1. KCaCO3F (P-6m2, no. 187), (11-20) surface plane, 12.9 Å thick film: SevenNet-l3i5 (machine-learned potential) surface energy γ 0.4 J/m^2
2. PbSe, (001) film, about 9 Å thick: WC IP 4.4 eV